monoclinic CuPd3S in P21 by r²SCAN -> plasma frequency 2.94 eV, rms Fermi velocity 3.11 ×10⁵ m/s, resistivity times mean free path 19.2 ×10⁻¹⁶ Ω m², lowest plasma frequency 2.69 eV, highest plasma frequency 3.25 eV, resistivity times mean free path along best axis 14.9 ×10⁻¹⁶ Ω m²
YCoAl2 in Cmmm by r²SCAN -> plasma frequency 2.13 eV, rms Fermi velocity 2.94 ×10⁵ m/s, resistivity times mean free path 36.2 ×10⁻¹⁶ Ω m², lowest plasma frequency 1.17 eV, highest plasma frequency 3.02 eV, resistivity times mean free path along best axis 19.9 ×10⁻¹⁶ Ω m²